Crystal, System, Method, Remark, Result
amorphous Ga-Zn oxide (Ga:Zn = 5:1), "O atom (bonded to 2 Ga and 1 Zn; 2.39 Å from the defect) at an O vacancy (charge +2; the missing O was bonded to 2 Ga and 1 Zn; nearest metals Zn at 2.1 Å, Ga at 2.4 Å, Ga at 2.6 Å, Ga at 2.9 Å and Ga at 3.2 Å)", LAK on r2SCAN geometries, such values missed their lab check; a learned potential made the glass, C_Q(¹⁷O) 6.47 MHz
non-crystalline In–Ga–Zn oxide with [In]:[Ga]:[Zn] = 3:2:1, "O atom (bonded to 1 In, 1 Ga and 1 Zn at 1.82 to 2.07 Å), defect-free, quenched sample 7", HSE06 on r2SCAN geometries, such values missed their lab check; a learned potential made the glass, C_Q(¹⁷O) 6.34 MHz
amorphous Ga-Zn mixed oxide with a molar Ga-to-Zn ratio of 1:2, "O atom (bonded to 1 Ga and 3 Zn; to 1 Ga and 2 Zn without the defect; 3.58 Å from the defect) at an O vacancy holding one H (charge -1; as H on metal; the missing O was bonded to 2 Ga and 1 Zn; nearest metals Zn at 1.8 Å, Ga at 1.9 Å, Ga at 2.1 Å, Zn at 2.7 Å and Ga at 3.4 Å)", r2SCAN, "such values missed their lab check; a learned potential made the glass; metals trap two of the electrons, and in HSE06 such forms are almost never as stable as charge +1", C_Q(¹⁷O) 3.46 MHz; quadrupole asymmetry parameter η 0.23
non-crystalline In–Ga–Zn oxide with [In]:[Ga]:[Zn] = 2:1:1, "O atom (bonded to 3 In and 1 Ga; 3.41 Å from the defect) at interstitial H (charge -1; as H on metal; nearest metals In at 1.8 Å, In at 1.9 Å, Zn at 2.7 Å, Zn at 3.0 Å and In at 3.2 Å)", LAK on r2SCAN geometries, such values missed their lab check; a learned potential made the glass; usually not the lowest form at this charge, C_Q(¹⁷O) 1.81 MHz
non-crystalline In–Ga–Zn oxide with [In]:[Ga]:[Zn] = 2:1:3, "O atom (bonded to 1 Ga and 2 Zn; 3.67 Å from the defect) at an O vacancy (charge +2; the missing O was bonded to 2 In and 2 Zn; nearest metals Zn at 2.1 Å, In at 2.3 Å, In at 2.3 Å, Zn at 2.4 Å and Zn at 3.5 Å)", r2SCAN, such values missed their lab check; a learned potential made the glass, C_Q(¹⁷O) 3.18 MHz; quadrupole asymmetry parameter η 0.66
amorphous In-Zn oxide (In:Zn = 1:3), "O atom (bonded to 1 In and 3 Zn; 3.30 Å from the defect) at an O vacancy (charge +2; the missing O was bonded to 1 In and 3 Zn; nearest metals Zn at 2.4 Å, In at 2.4 Å, Zn at 2.5 Å, Zn at 2.7 Å and Zn at 2.9 Å)", LAK on r2SCAN geometries, such values missed their lab check; a learned potential made the glass, C_Q(¹⁷O) -0.70 MHz
amorphous In-Ga-Zn oxide (In:Ga:Zn = 5:1:6), "O atom (bonded to 1 In and 3 Zn; 2.90 Å from the defect) at an O vacancy with one H 2.7 Å away (charge -1; as H on metal; the missing O was bonded to 1 In and 3 Zn; the metals nearest to the vacant site are Zn at 1.6 Å, Zn at 1.8 Å, In at 2.0 Å, Zn at 2.2 Å and Zn at 3.1 Å)", LAK on r2SCAN geometries, "such values missed their lab check; a learned potential made the glass; it may ionize in a larger cell; metals trap two of the electrons, and in HSE06 such forms are almost never as stable as charge +1", C_Q(¹⁷O) -2.73 MHz
non-crystalline In–Ga–Zn oxide with [In]:[Ga]:[Zn] = 2:3:1, "O atom (bonded to 1 In and 2 Ga at 1.81 to 2.11 Å), defect-free, quenched sample 6", r2SCAN, such values missed their lab check; a learned potential made the glass, C_Q(¹⁷O) 4.29 MHz; quadrupole asymmetry parameter η 0.56
amorphous InGaZnO4, "O atom (bonded to 2 In, 1 Ga and 1 Zn; 2.82 Å from the defect) at an O vacancy holding one H (charge -1; as H on metal; the missing O was bonded to 1 In, 1 Ga and 1 Zn; nearest metals Zn at 1.7 Å, In at 1.9 Å, Ga at 2.3 Å, Ga at 2.6 Å and Ga at 3.1 Å)", HSE06 on r2SCAN geometries, "such values missed their lab check; a learned potential made the glass; it may ionize in a larger cell; metals trap two of the electrons, and in HSE06 such forms are almost never as stable as charge +1", C_Q(¹⁷O) 3.77 MHz
amorphous In-Zn mixed oxide with a molar In-to-Zn ratio of 5:1, "O atom (bonded to 3 In and 1 Zn; to 3 In without the defect; 2.93 Å from the defect) at interstitial H (charge -1; as a hydroxyl; nearest metals In at 2.6 Å, In at 2.6 Å, In at 2.7 Å, Zn at 2.9 Å and In at 2.9 Å)", LAK on r2SCAN geometries, "such values missed their lab check; a learned potential made the glass; it may ionize in a larger cell; metals trap two of the electrons, and in HSE06 such forms are almost never as stable as charge +1; includes a lasting rearrangement of the glass", C_Q(¹⁷O) -1.81 MHz
non-crystalline In–Ga–Zn oxide with [In]:[Ga]:[Zn] = 1:4:1, "O atom (bonded to 1 In, 1 Ga and 1 Zn at 1.83 to 2.09 Å), defect-free, quenched sample 5", r2SCAN, such values missed their lab check; a learned potential made the glass, C_Q(¹⁷O) 5.19 MHz; quadrupole asymmetry parameter η 0.28
amorphous In-Ga oxide (In:Ga = 1:2), "O atom (bonded to 1 In and 2 Ga; 3.08 Å from the defect) at interstitial H (charge -1; as a hydroxyl; nearest metals Ga at 2.5 Å, Ga at 2.6 Å, In at 2.7 Å, In at 3.2 Å and Ga at 3.2 Å)", LAK on r2SCAN geometries, "such values missed their lab check; a learned potential made the glass; metals trap two of the electrons, and in HSE06 such forms are almost never as stable as charge +1", C_Q(¹⁷O) 5.18 MHz
amorphous In-Ga mixed oxide with a molar In-to-Ga ratio of 2:1, "O atom (bonded to 3 In and 1 Ga at 2.00 to 2.29 Å), defect-free, quenched sample 7", r2SCAN, "such values missed their lab check; a learned potential made the glass; the sign means little, as η is near 1", C_Q(¹⁷O) -2.04 MHz; quadrupole asymmetry parameter η 0.91
amorphous In-Ga-Zn oxide (In:Ga:Zn = 1:2:1), "O atom (bonded to 2 In, 1 Ga and 1 Zn; 2.79 Å from the defect) at an O vacancy holding one H (charge -1; as H on metal; the missing O was bonded to 2 In and 1 Ga; nearest metals Zn at 1.6 Å, Ga at 1.7 Å, In at 2.3 Å, In at 2.5 Å and In at 3.7 Å)", LAK on r2SCAN geometries, "such values missed their lab check; a learned potential made the glass; metals trap two of the electrons, and in HSE06 such forms are almost never as stable as charge +1", C_Q(¹⁷O) -4.12 MHz
non-crystalline In–Ga–Zn oxide with [In]:[Ga]:[Zn] = 2:1:2, "O atom (bonded to 2 In and 1 Ga; 3.34 Å from the defect) at an O vacancy holding two H (charge 0; as two H on metals; the missing O was bonded to 3 In and 1 Zn; nearest metals In at 2.0 Å, Zn at 2.1 Å, In at 2.2 Å, In at 2.3 Å and Zn at 3.6 Å)", HSE06 on r2SCAN geometries, such values missed their lab check; a learned potential made the glass, C_Q(¹⁷O) 5.43 MHz
amorphous In-Ga mixed oxide with a molar In-to-Ga ratio of 3:1, "O atom (bonded to 2 In and 1 Ga at 1.79 to 2.13 Å), defect-free, quenched sample 5", HSE06 on r2SCAN geometries, such values missed their lab check; a learned potential made the glass, C_Q(¹⁷O) 5.83 MHz